Relaxed structures from a DFT study of Ni on Si's site at the Si core of the basal 90° Shockley partial in SiC (P63mc)

They can include metastable forms and reference structures, such as a clean host or a free molecule. Learned potentials proposed many of the starting structures, and made any amorphous part.

The defect in the dipole's cell (C448NiSi447, charge -1, net moment 1 μB), relaxed in r2SCAN:
896
Lattice="19.5304 -20.1947 -1.4829 17.7455 20.1947 1.5496 0 0 12.3107" pbc="T T T"
C 7.009 -2.979 -0.085
Si 5.33 -2.254 -0.104
C 19.097 -17.97 -0.03
Si 20.895 -17.346 -0.033
C 20.981 -15.452 -0.009
C 15.686 -15.423 -0.009
Si 17.459 -14.802 -0.005
Si 22.774 -14.828 -0.004
C 17.499 -12.907 0.015
C 22.814 -12.923 0.022
Si 15.736 -12.274 0.016
Si 21.041 -12.287 0.021
Si 26.388 -12.315 0.045
C 10.43 -10.414 0.024
C 15.737 -10.394 0.034
C 21.052 -10.392 0.039
Si 13.963 -9.777 0.034
Si 19.272 -9.759 0.04
Si 24.619 -9.748 0.048
C 8.648 -7.951 0.005
Si 10.42 -7.356 0.037
C 31.807 -5.315 0.031
Si 6.933 -4.853 -0.033
Si 28.171 -4.572 0.036
C 33.721 -2.806 0
C 28.159 -2.609 0.004
Si 31.944 -2.147 -0.009
C 26.399 -10.4 0.051
C 13.942 -7.897 0.051
C 19.251 -7.863 0.059
C 24.615 -7.834 0.062
C 29.972 -7.828 0.051
Si 15.697 -7.257 0.06
Si 21.024 -7.229 0.064
Si 26.398 -7.177 0.064
C 10.412 -5.506 0.061
C 15.645 -5.373 0.084
C 20.97 -5.339 0.083
C 26.38 -5.262 0.075
Si 12.139 -4.818 0.084
Si 17.395 -4.726 0.087
Si 22.742 -4.689 0.089
C 12.084 -2.932 0.131
C 17.28 -2.834 0.11
C 22.627 -2.798 0.117
Si 15.485 -2.218 0.122
Si 20.803 -2.184 0.113
Si 26.202 -2.044 0.121
C 15.259 -0.333 0.149
C 20.586 -0.302 0.133
Si 18.782 0.322 0.125
Si 10.32 -2.407 0.156
C 25.772 -0.247 0.194
Si 13.432 0.279 0.196
Si 24.058 0.362 0.162
C 9.897 -0.574 0.452
C 8.308 -0.559 1.099
C 4.433 -2.875 1.447
Si 7.889 -2.392 1.44
C 2.926 -0.319 1.413
C 29.469 -0.172 1.374
Si 4.755 0.292 1.366
C 4.936 2.183 1.43
Si 6.777 2.767 1.438
Si 18.237 -17.333 1.511
C 23.655 -15.473 1.531
C 18.326 -15.441 1.53
Si 14.832 -14.772 1.534
Si 20.107 -14.813 1.533
Si 7.766 -7.351 1.537
C 7.778 -5.494 1.52
C 30.975 -2.747 1.538
Si 2.708 -2.214 1.452
Si 34.657 -2.183 1.531
Si 29.164 -2.051 1.521
C 34.864 -0.29 1.5
Si 36.67 0.333 1.506
Si 31.334 0.406 1.463
C 31.568 2.284 1.513
Si 33.346 2.883 1.521
Si 28.161 3.011 1.529
C 6.82 4.675 1.493
C 28.193 4.876 1.545
Si 29.95 5.455 1.544
Si 10.429 10.438 1.543
C 15.798 12.31 1.531
C 21.099 12.283 1.533
Si 17.582 12.932 1.528
Si 22.871 12.886 1.534
Si 12.238 12.977 1.53
C 17.64 14.826 1.507
C 22.907 14.764 1.511
Si 14.09 15.489 1.506
Si 19.431 15.452 1.501
C 19.549 17.35 1.471
Si 17.803 17.996 1.474
C 14.86 -12.889 1.553
C 20.151 -12.914 1.555
C 25.488 -12.948 1.576
Si 13.093 -12.268 1.554
Si 18.382 -12.282 1.557
Si 23.712 -12.296 1.567
C 13.089 -10.401 1.569
C 18.389 -10.393 1.575
C 23.725 -10.392 1.582
Si 11.313 -9.806 1.566
Si 16.614 -9.763 1.577
Si 21.942 -9.754 1.582
Si 27.29 -9.748 1.593
C 11.302 -7.943 1.577
C 16.589 -7.873 1.596
C 21.928 -7.852 1.599
C 27.295 -7.824 1.599
Si 13.054 -7.296 1.592
Si 18.353 -7.241 1.601
Si 23.708 -7.208 1.604
Si 29.077 -7.172 1.588
C 13.019 -5.422 1.619
C 18.296 -5.354 1.622
C 23.667 -5.313 1.622
C 29.088 -5.244 1.576
Si 9.541 -4.917 1.601
Si 14.753 -4.751 1.627
Si 20.057 -4.712 1.626
Si 30.911 -4.653 1.566
Si 25.449 -4.64 1.626
C 19.938 -2.821 1.648
C 10.511 2.085 1.647
C 15.943 2.202 1.647
C 21.263 2.228 1.639
C 26.471 2.4 1.602
Si 12.307 2.769 1.645
Si 17.71 2.836 1.635
Si 23.011 2.868 1.633
C 12.239 4.672 1.602
C 17.619 4.726 1.607
C 22.929 4.758 1.605
Si 8.627 5.286 1.56
Si 14.024 5.331 1.601
Si 19.386 5.362 1.602
Si 24.676 5.421 1.593
C 8.636 7.217 1.554
C 13.993 7.239 1.577
C 19.341 7.257 1.58
C 24.647 7.298 1.577
C 29.96 7.327 1.562
Si 12.205 7.864 1.569
Si 17.562 7.878 1.576
Si 22.874 7.89 1.577
Si 28.182 7.92 1.564
C 12.207 9.777 1.55
C 17.551 9.771 1.556
C 22.857 9.765 1.561
Si 15.777 10.408 1.551
Si 21.09 10.395 1.555
Si 26.398 10.379 1.565
C 9.556 -3.087 1.666
C 14.652 -2.858 1.658
C 25.361 -2.748 1.667
Si 12.869 -2.26 1.679
Si 18.132 -2.201 1.65
Si 23.506 -2.151 1.66
C 17.926 -0.316 1.664
C 23.249 -0.279 1.708
Si 16.114 0.309 1.678
Si 21.449 0.336 1.675
C 12.579 -0.377 1.761
Ni 26.731 0.435 1.813
Si 10.707 0.186 1.891
Si 7.49 0.206 2.747
C 5.617 -0.36 2.876
Si 28.75 0.595 2.929
C 19.098 -17.97 3.046
Si 20.896 -17.346 3.044
Si 6.933 -4.853 3.044
C 7.009 -2.979 2.993
Si 5.33 -2.254 2.974
C 32.205 -0.257 2.992
Si 2.066 0.321 2.961
Si 34.012 0.351 3.03
C 7.684 2.104 2.967
C 2.237 2.212 2.984
Si 4.052 2.825 2.977
Si 5.929 5.331 3.034
C 14.97 14.844 3.048
C 20.286 14.808 3.045
Si 22.068 15.422 3.041
Si 16.772 15.467 3.042
C 16.886 17.365 3.018
C 20.982 -15.452 3.068
C 15.69 -15.421 3.069
Si 17.461 -14.8 3.073
Si 22.774 -14.828 3.074
C 17.5 -12.906 3.093
C 22.814 -12.923 3.1
Si 15.737 -12.273 3.094
Si 21.041 -12.287 3.098
Si 26.389 -12.316 3.123
C 10.43 -10.413 3.102
C 15.737 -10.393 3.112
C 21.052 -10.392 3.117
C 26.399 -10.4 3.128
Si 13.963 -9.776 3.112
Si 19.273 -9.759 3.118
Si 24.619 -9.749 3.125
C 8.648 -7.95 3.082
C 13.942 -7.897 3.129
C 19.251 -7.863 3.137
C 24.615 -7.835 3.139
C 29.971 -7.828 3.129
Si 10.42 -7.356 3.115
Si 15.697 -7.257 3.137
Si 21.024 -7.229 3.141
Si 26.398 -7.179 3.141
C 10.412 -5.506 3.139
C 31.807 -5.314 3.106
Si 28.182 -4.588 3.119
C 33.723 -2.807 3.075
C 28.18 -2.64 3.095
Si 31.949 -2.145 3.063
C 34.197 2.241 3.055
C 29.012 2.421 3.071
Si 9.545 2.692 3.138
Si 25.622 2.931 3.138
Si 30.761 2.956 3.063
C 9.528 4.625 3.117
C 14.938 4.71 3.146
C 20.282 4.736 3.145
C 25.559 4.82 3.131
C 30.816 4.828 3.081
Si 11.322 5.296 3.131
Si 16.714 5.352 3.141
Si 22.041 5.376 3.138
Si 27.306 5.462 3.089
C 11.311 7.219 3.109
C 16.673 7.252 3.118
C 21.999 7.265 3.118
C 27.299 7.329 3.102
Si 9.531 7.865 3.094
Si 14.887 7.872 3.113
Si 20.224 7.881 3.115
Si 25.523 7.909 3.111
C 9.537 9.786 3.082
C 14.882 9.772 3.093
C 20.208 9.767 3.097
C 25.512 9.773 3.105
Si 13.104 10.417 3.087
Si 18.439 10.403 3.091
Si 23.739 10.384 3.097
C 13.125 12.329 3.071
C 18.456 12.3 3.07
C 23.739 12.259 3.078
Si 14.917 12.947 3.067
Si 20.233 12.918 3.068
C 15.645 -5.373 3.161
C 20.97 -5.34 3.16
C 26.384 -5.265 3.155
Si 12.139 -4.818 3.161
Si 17.394 -4.726 3.165
Si 22.742 -4.691 3.166
C 12.083 -2.933 3.208
C 17.279 -2.834 3.187
C 22.628 -2.801 3.192
Si 10.32 -2.407 3.233
Si 15.485 -2.218 3.199
Si 20.805 -2.187 3.188
Si 26.27 -2.082 3.202
C 15.258 -0.333 3.226
C 20.591 -0.305 3.204
Si 18.785 0.322 3.199
Si 24.164 0.374 3.221
C 13.248 2.171 3.197
C 18.615 2.215 3.177
C 23.9 2.255 3.173
Si 15.025 2.817 3.18
Si 20.372 2.848 3.17
Si 13.432 0.279 3.273
C 25.998 -0.251 3.429
C 9.897 -0.574 3.53
C 8.308 -0.559 4.177
C 29.606 -0.189 4.428
Si 4.755 0.292 4.443
C 4.433 -2.875 4.525
Si 7.889 -2.392 4.518
Si 2.708 -2.214 4.529
C 2.926 -0.318 4.491
Si 31.394 0.393 4.527
C 4.936 2.183 4.507
Si 6.776 2.767 4.515
C 19.549 17.35 4.548
C 17.999 19.892 4.525
Si 18.241 -17.332 4.589
C 23.656 -15.473 4.609
C 18.328 -15.44 4.608
Si 14.834 -14.773 4.611
Si 20.109 -14.812 4.611
C 14.859 -12.889 4.63
C 20.151 -12.913 4.633
Si 13.092 -12.269 4.632
Si 18.383 -12.282 4.635
Si 23.712 -12.296 4.644
C 13.089 -10.402 4.647
Si 11.313 -9.805 4.644
Si 7.766 -7.351 4.615
C 7.778 -5.494 4.598
Si 30.919 -4.659 4.646
C 30.994 -2.758 4.618
Si 34.659 -2.183 4.607
Si 29.201 -2.052 4.593
C 34.867 -0.29 4.572
Si 36.672 0.334 4.582
C 31.586 2.281 4.59
Si 33.356 2.884 4.599
Si 28.167 3.032 4.622
C 6.819 4.675 4.571
C 28.181 4.88 4.629
Si 8.627 5.286 4.638
Si 29.949 5.456 4.624
C 8.636 7.217 4.632
C 29.957 7.327 4.64
Si 12.205 7.864 4.646
Si 28.18 7.922 4.642
C 12.207 9.777 4.628
C 17.551 9.771 4.633
C 22.857 9.765 4.638
Si 10.429 10.438 4.621
Si 15.777 10.408 4.628
Si 21.09 10.395 4.632
Si 26.398 10.38 4.642
C 15.798 12.311 4.608
C 21.099 12.283 4.611
Si 17.582 12.932 4.605
Si 22.871 12.886 4.612
Si 12.238 12.977 4.606
C 17.641 14.825 4.584
C 22.907 14.764 4.588
Si 14.091 15.489 4.583
Si 19.431 15.452 4.578
Si 17.803 17.996 4.55
C 25.488 -12.948 4.654
C 18.389 -10.393 4.653
C 23.725 -10.392 4.66
Si 16.614 -9.763 4.655
Si 21.942 -9.755 4.66
Si 27.291 -9.749 4.671
C 11.302 -7.943 4.654
C 16.589 -7.873 4.673
C 21.928 -7.853 4.677
C 27.296 -7.824 4.677
Si 13.054 -7.296 4.67
Si 18.353 -7.241 4.678
Si 23.707 -7.21 4.681
Si 29.079 -7.174 4.669
C 13.019 -5.422 4.696
C 18.296 -5.354 4.699
C 23.666 -5.316 4.699
C 29.093 -5.246 4.66
Si 9.541 -4.917 4.679
Si 14.753 -4.751 4.705
Si 20.057 -4.712 4.703
Si 25.447 -4.649 4.704
C 9.556 -3.087 4.744
C 14.652 -2.858 4.736
C 19.938 -2.821 4.723
C 25.36 -2.758 4.738
Si 18.132 -2.201 4.726
Si 23.508 -2.156 4.728
C 17.927 -0.316 4.738
Si 21.458 0.337 4.733
C 10.511 2.085 4.725
C 15.944 2.202 4.723
C 21.267 2.228 4.71
C 26.443 2.381 4.721
Si 12.307 2.769 4.723
Si 17.71 2.836 4.711
Si 23.013 2.867 4.703
C 12.239 4.672 4.68
C 17.619 4.726 4.684
C 22.93 4.756 4.679
Si 14.024 5.331 4.678
Si 19.386 5.362 4.678
Si 24.675 5.421 4.663
C 13.993 7.239 4.654
C 19.341 7.257 4.657
C 24.647 7.298 4.652
Si 17.562 7.878 4.653
Si 22.874 7.89 4.653
Si 12.869 -2.26 4.757
C 12.579 -0.377 4.839
C 23.277 -0.276 4.755
Si 16.114 0.309 4.754
Si 10.707 0.186 4.968
Si 26.655 0.535 4.988
Si 7.49 0.206 5.825
Si 28.833 0.558 5.943
C 5.616 -0.36 5.954
Si 2.066 0.321 6.039
C 7.684 2.104 6.045
C 19.1 -17.97 6.125
Si 20.897 -17.346 6.123
C 20.983 -15.452 6.146
C 15.69 -15.422 6.146
Si 6.933 -4.853 6.122
C 7.009 -2.979 6.07
Si 5.33 -2.254 6.052
Si 31.961 -2.148 6.143
C 32.231 -0.26 6.073
Si 34.026 0.351 6.111
C 2.237 2.212 6.061
C 34.204 2.241 6.134
C 29.019 2.408 6.139
Si 4.052 2.825 6.055
Si 30.769 2.951 6.137
Si 5.929 5.331 6.111
C 13.125 12.329 6.148
C 18.456 12.3 6.148
Si 14.917 12.946 6.144
Si 20.233 12.918 6.145
C 14.971 14.843 6.124
C 20.286 14.808 6.122
Si 22.067 15.422 6.118
Si 16.773 15.467 6.119
C 16.888 17.365 6.094
Si 17.462 -14.8 6.15
Si 22.775 -14.828 6.152
C 17.5 -12.907 6.17
C 22.814 -12.923 6.178
Si 15.737 -12.274 6.172
Si 21.041 -12.287 6.176
Si 26.389 -12.316 6.2
C 10.429 -10.412 6.18
C 15.737 -10.394 6.19
C 21.052 -10.392 6.195
C 26.399 -10.4 6.206
Si 13.963 -9.777 6.19
Si 19.273 -9.759 6.196
Si 24.619 -9.749 6.203
C 8.648 -7.95 6.16
C 13.942 -7.898 6.207
C 19.251 -7.863 6.214
C 24.615 -7.834 6.217
C 29.973 -7.829 6.209
Si 10.42 -7.356 6.193
Si 15.697 -7.257 6.215
Si 21.024 -7.229 6.219
Si 26.399 -7.179 6.22
C 10.412 -5.506 6.217
C 15.645 -5.373 6.239
C 20.97 -5.339 6.238
C 26.384 -5.263 6.233
C 31.81 -5.318 6.186
Si 12.139 -4.818 6.239
Si 17.394 -4.726 6.242
Si 22.741 -4.691 6.242
Si 28.178 -4.576 6.195
C 33.731 -2.811 6.154
C 28.169 -2.605 6.166
Si 9.545 2.692 6.216
Si 20.37 2.847 6.244
Si 25.578 2.968 6.244
C 9.528 4.625 6.195
C 14.938 4.71 6.223
C 20.281 4.736 6.22
C 25.549 4.834 6.211
C 30.817 4.825 6.158
Si 11.322 5.296 6.209
Si 16.714 5.352 6.218
Si 22.039 5.377 6.213
Si 27.301 5.47 6.173
C 11.311 7.219 6.187
C 16.673 7.251 6.195
C 21.998 7.266 6.195
C 27.296 7.332 6.181
Si 9.531 7.864 6.171
Si 14.887 7.872 6.19
Si 20.224 7.881 6.192
Si 25.52 7.911 6.188
C 9.537 9.786 6.16
C 14.882 9.772 6.17
C 20.208 9.767 6.174
C 25.511 9.775 6.182
Si 13.105 10.417 6.164
Si 18.439 10.403 6.169
Si 23.738 10.385 6.175
C 23.738 12.26 6.156
C 12.084 -2.932 6.286
C 17.279 -2.834 6.264
C 22.627 -2.798 6.264
Si 10.32 -2.407 6.311
Si 15.485 -2.218 6.276
Si 20.803 -2.186 6.262
Si 26.221 -2.075 6.282
C 15.258 -0.333 6.302
C 20.595 -0.303 6.27
Si 18.785 0.322 6.27
Si 24.064 0.365 6.333
C 13.248 2.171 6.274
C 18.614 2.215 6.251
C 23.874 2.258 6.259
Si 15.025 2.817 6.257
Si 13.431 0.279 6.35
C 25.846 -0.226 6.465
C 9.897 -0.573 6.608
C 8.308 -0.559 7.255
C 29.627 -0.194 7.5
Si 4.754 0.292 7.521
C 4.433 -2.875 7.603
Si 7.889 -2.392 7.596
Si 2.708 -2.214 7.607
C 2.924 -0.318 7.569
Si 31.407 0.387 7.604
C 4.935 2.183 7.585
Si 6.776 2.767 7.593
C 6.819 4.675 7.649
C 19.549 17.35 7.625
Si 17.804 17.996 7.628
C 17.998 19.892 7.603
Si 18.24 -17.333 7.667
C 23.655 -15.473 7.687
C 18.328 -15.441 7.686
Si 14.831 -14.775 7.688
Si 20.108 -14.812 7.689
C 14.858 -12.891 7.707
C 20.151 -12.914 7.711
C 25.488 -12.948 7.732
Si 13.091 -12.27 7.71
Si 18.383 -12.282 7.712
Si 23.712 -12.296 7.722
C 13.089 -10.402 7.724
C 18.389 -10.393 7.731
C 23.725 -10.392 7.738
Si 11.313 -9.805 7.722
Si 16.614 -9.763 7.732
Si 21.942 -9.755 7.738
Si 27.291 -9.749 7.748
C 11.302 -7.943 7.732
Si 7.766 -7.351 7.693
Si 13.054 -7.296 7.748
Si 29.078 -7.171 7.746
C 7.778 -5.494 7.676
C 29.091 -5.239 7.735
Si 30.92 -4.659 7.723
C 30.996 -2.76 7.693
Si 34.662 -2.184 7.687
Si 29.203 -2.049 7.67
C 34.872 -0.29 7.656
Si 36.674 0.333 7.662
C 31.589 2.277 7.667
Si 33.358 2.883 7.676
Si 28.167 3.024 7.691
C 28.18 4.874 7.703
Si 8.627 5.286 7.715
Si 24.667 5.431 7.746
Si 29.948 5.454 7.701
C 8.636 7.217 7.71
C 13.993 7.239 7.732
C 19.342 7.257 7.734
C 24.644 7.303 7.73
C 29.955 7.325 7.718
Si 12.206 7.864 7.724
Si 17.562 7.878 7.731
Si 22.871 7.892 7.731
Si 28.18 7.923 7.721
C 12.207 9.777 7.706
C 17.551 9.771 7.711
C 22.856 9.767 7.716
Si 10.43 10.437 7.699
Si 15.777 10.407 7.706
Si 21.089 10.396 7.71
Si 26.397 10.38 7.72
C 15.798 12.31 7.686
C 21.098 12.284 7.689
Si 17.582 12.932 7.683
Si 22.87 12.886 7.69
Si 12.24 12.975 7.685
C 17.641 14.825 7.662
C 22.906 14.764 7.666
Si 14.094 15.487 7.661
Si 19.431 15.452 7.656
C 16.589 -7.873 7.751
C 21.927 -7.852 7.755
C 27.296 -7.824 7.755
Si 18.353 -7.241 7.756
Si 23.707 -7.209 7.759
C 13.019 -5.422 7.774
C 18.296 -5.354 7.777
C 23.664 -5.314 7.777
Si 9.541 -4.917 7.757
Si 14.754 -4.75 7.782
Si 20.057 -4.712 7.78
Si 25.445 -4.647 7.782
C 9.556 -3.087 7.821
C 14.653 -2.858 7.813
C 19.937 -2.82 7.799
C 25.349 -2.754 7.815
Si 12.869 -2.26 7.835
Si 18.131 -2.2 7.803
Si 23.488 -2.156 7.812
C 17.926 -0.315 7.812
Si 16.113 0.309 7.83
Si 21.423 0.337 7.821
C 10.512 2.085 7.803
C 15.943 2.202 7.8
C 21.252 2.229 7.791
C 26.433 2.392 7.788
Si 12.307 2.769 7.801
Si 17.709 2.836 7.788
Si 22.993 2.874 7.789
C 12.239 4.672 7.758
C 17.619 4.725 7.761
C 22.923 4.761 7.758
Si 14.024 5.331 7.756
Si 19.386 5.362 7.756
C 12.58 -0.377 7.917
C 23.213 -0.28 7.852
Si 10.707 0.186 8.046
Si 26.619 0.543 8.027
Si 7.49 0.206 8.902
C 5.616 -0.36 9.031
Si 28.819 0.548 8.996
C 7.009 -2.979 9.148
Si 5.33 -2.254 9.129
Si 2.064 0.321 9.118
C 7.684 2.104 9.122
C 2.237 2.212 9.14
Si 4.052 2.825 9.133
C 19.097 -17.97 9.205
Si 20.895 -17.346 9.201
C 20.982 -15.452 9.224
C 15.689 -15.423 9.223
Si 17.46 -14.801 9.227
Si 22.774 -14.828 9.23
C 17.5 -12.907 9.247
Si 15.736 -12.275 9.249
C 8.648 -7.95 9.238
Si 6.933 -4.853 9.2
C 33.73 -2.811 9.231
C 28.165 -2.603 9.241
Si 31.958 -2.149 9.222
C 32.229 -0.261 9.158
Si 34.024 0.35 9.192
C 34.204 2.24 9.212
C 29.009 2.397 9.208
Si 30.763 2.944 9.211
C 30.813 4.82 9.234
Si 5.929 5.331 9.189
Si 9.531 7.864 9.249
C 9.537 9.785 9.238
C 14.883 9.772 9.248
Si 13.105 10.416 9.242
Si 18.439 10.403 9.246
C 13.126 12.328 9.226
C 18.456 12.3 9.225
C 23.738 12.26 9.234
Si 14.918 12.945 9.222
Si 20.233 12.918 9.223
C 14.973 14.841 9.203
C 20.286 14.808 9.2
Si 22.067 15.422 9.196
Si 16.774 15.466 9.198
C 16.89 17.364 9.173
C 22.814 -12.923 9.255
Si 21.041 -12.287 9.254
Si 26.388 -12.315 9.278
C 10.429 -10.413 9.257
C 15.737 -10.394 9.267
C 21.052 -10.392 9.272
C 26.399 -10.399 9.284
Si 13.963 -9.777 9.267
Si 19.272 -9.759 9.274
Si 24.619 -9.748 9.281
C 13.942 -7.897 9.284
C 19.25 -7.863 9.292
C 24.615 -7.834 9.295
C 29.972 -7.828 9.285
Si 10.42 -7.356 9.271
Si 15.697 -7.256 9.293
Si 21.023 -7.229 9.296
Si 26.399 -7.179 9.296
C 10.412 -5.506 9.294
C 15.646 -5.373 9.316
C 20.968 -5.34 9.316
C 26.383 -5.264 9.308
C 31.81 -5.318 9.264
Si 12.139 -4.818 9.317
Si 17.395 -4.725 9.32
Si 22.738 -4.691 9.322
Si 28.175 -4.574 9.271
C 17.281 -2.833 9.342
C 22.618 -2.801 9.346
Si 20.796 -2.185 9.342
C 18.608 2.215 9.331
C 23.865 2.261 9.332
Si 9.546 2.692 9.293
Si 15.025 2.817 9.335
Si 20.363 2.85 9.327
Si 25.569 2.971 9.322
C 9.529 4.625 9.273
C 14.939 4.709 9.301
C 20.278 4.737 9.3
C 25.545 4.837 9.285
Si 11.322 5.296 9.287
Si 16.715 5.352 9.296
Si 22.036 5.379 9.295
Si 27.3 5.467 9.251
C 11.311 7.219 9.265
C 16.673 7.251 9.273
C 21.997 7.268 9.273
C 27.295 7.33 9.257
Si 14.887 7.872 9.268
Si 20.223 7.881 9.271
Si 25.52 7.912 9.267
C 20.207 9.767 9.252
C 25.511 9.775 9.26
Si 23.738 10.385 9.252
C 12.084 -2.932 9.364
Si 10.32 -2.407 9.389
Si 15.486 -2.218 9.354
Si 26.212 -2.071 9.359
C 15.26 -0.332 9.38
C 20.569 -0.303 9.355
Si 13.433 0.279 9.428
Si 18.773 0.322 9.352
Si 24.038 0.367 9.407
C 13.249 2.171 9.352
C 25.823 -0.22 9.496
C 9.897 -0.573 9.685
C 8.308 -0.559 10.332
C 2.925 -0.318 10.647
C 29.604 -0.196 10.576
Si 4.755 0.292 10.599
Si 18.235 -17.334 10.746
C 4.433 -2.875 10.681
Si 7.889 -2.392 10.674
Si 2.708 -2.214 10.685
Si 29.195 -2.05 10.749
C 34.858 -0.289 10.741
Si 36.668 0.334 10.744
Si 31.385 0.387 10.682
C 4.936 2.183 10.663
C 31.585 2.276 10.741
Si 6.776 2.767 10.671
C 6.819 4.675 10.726
C 17.641 14.825 10.741
C 22.906 14.764 10.744
Si 14.093 15.486 10.739
Si 19.431 15.452 10.734
C 19.549 17.35 10.704
Si 17.803 17.996 10.707
C 17.996 19.892 10.685
C 23.655 -15.473 10.764
C 18.325 -15.441 10.763
Si 14.83 -14.775 10.765
Si 20.107 -14.813 10.767
C 14.859 -12.891 10.785
C 20.15 -12.914 10.789
C 25.488 -12.948 10.809
Si 13.092 -12.269 10.786
Si 18.382 -12.282 10.79
Si 23.712 -12.296 10.8
C 13.089 -10.402 10.801
C 18.389 -10.393 10.808
C 23.725 -10.392 10.815
Si 11.313 -9.806 10.799
Si 16.614 -9.763 10.809
Si 21.942 -9.755 10.815
Si 27.291 -9.748 10.826
C 11.302 -7.943 10.81
C 16.589 -7.873 10.829
C 21.927 -7.853 10.832
C 27.295 -7.823 10.832
Si 7.766 -7.351 10.77
Si 13.054 -7.296 10.825
Si 18.353 -7.241 10.834
Si 23.706 -7.21 10.837
Si 29.077 -7.17 10.823
C 7.778 -5.494 10.753
C 29.089 -5.239 10.811
Si 9.541 -4.917 10.834
Si 30.917 -4.658 10.799
C 30.991 -2.76 10.77
Si 34.657 -2.184 10.766
Si 33.353 2.882 10.752
Si 28.158 3.019 10.764
C 12.239 4.671 10.835
C 17.619 4.726 10.84
C 22.923 4.762 10.836
C 28.179 4.872 10.777
Si 8.627 5.286 10.793
Si 14.024 5.331 10.834
Si 19.386 5.363 10.836
Si 24.668 5.429 10.827
Si 29.946 5.452 10.777
C 8.636 7.217 10.787
C 13.993 7.239 10.81
C 19.342 7.257 10.813
C 24.644 7.303 10.808
C 29.955 7.323 10.795
Si 12.205 7.864 10.802
Si 17.562 7.878 10.809
Si 22.872 7.892 10.81
Si 28.18 7.921 10.798
C 12.207 9.777 10.783
C 17.551 9.771 10.789
C 22.856 9.767 10.794
Si 10.429 10.438 10.776
Si 15.777 10.408 10.784
Si 21.089 10.396 10.788
Si 26.397 10.38 10.798
C 15.798 12.31 10.764
C 21.098 12.284 10.766
Si 17.582 12.932 10.761
Si 22.871 12.886 10.768
Si 12.239 12.975 10.763
C 13.02 -5.422 10.851
C 18.296 -5.354 10.855
C 23.663 -5.316 10.854
Si 14.754 -4.75 10.86
Si 20.057 -4.711 10.86
Si 25.443 -4.646 10.856
C 9.556 -3.087 10.899
C 14.653 -2.858 10.891
C 19.938 -2.819 10.881
C 25.344 -2.761 10.885
Si 12.87 -2.26 10.912
Si 18.132 -2.2 10.883
Si 23.489 -2.149 10.889
C 17.925 -0.315 10.897
C 23.193 -0.276 10.924
Si 16.113 0.309 10.911
Si 21.417 0.337 10.897
C 10.512 2.085 10.88
C 15.943 2.202 10.879
C 21.251 2.23 10.869
C 26.424 2.395 10.852
Si 12.307 2.769 10.878
Si 17.708 2.836 10.868
Si 22.995 2.873 10.871
C 12.58 -0.377 10.994
Si 10.707 0.186 11.124
Si 26.581 0.541 11.088
Si 7.49 0.206 11.98
C 5.617 -0.36 12.109
Si 28.755 0.559 12.057
Si 2.066 0.321 12.195
C 7.684 2.104 12.2
C 2.237 2.212 12.217
Si 4.052 2.825 12.21
C 32.185 -0.256 12.252
Si 34.003 0.352 12.277
C 34.194 2.24 12.292
C 29.01 2.398 12.276
Si 30.756 2.946 12.282
C 30.813 4.821 12.309
Si 5.929 5.331 12.267
Si 27.303 5.462 12.331
C 11.311 7.219 12.342
C 27.298 7.328 12.335
Si 9.531 7.865 12.327
Si 14.887 7.872 12.346
Si 20.224 7.881 12.349
Si 25.522 7.909 12.345
C 9.537 9.786 12.316
C 14.882 9.772 12.326
C 20.208 9.767 12.33
C 25.512 9.773 12.338
Si 13.105 10.417 12.32
Si 18.439 10.403 12.324
Si 23.739 10.384 12.33
C 13.125 12.329 12.305
C 18.456 12.3 12.303
C 23.739 12.259 12.311
Si 14.917 12.946 12.3
Si 20.233 12.918 12.301
C 14.971 14.843 12.282
C 20.286 14.808 12.278
Si 22.067 15.422 12.274
Si 16.772 15.467 12.276
C 16.886 17.365 12.252
C 13.248 2.171 12.43
C 18.612 2.215 12.411
C 23.872 2.26 12.407
Si 9.546 2.692 12.371
Si 15.025 2.817 12.414
Si 20.369 2.848 12.407
Si 25.591 2.956 12.41
C 9.528 4.625 12.35
C 14.939 4.71 12.379
C 20.281 4.737 12.379
C 25.548 4.834 12.361
Si 11.322 5.296 12.364
Si 16.715 5.352 12.374
Si 22.039 5.377 12.374
C 16.673 7.251 12.351
C 21.998 7.267 12.352
C 17.998 19.892 13.761
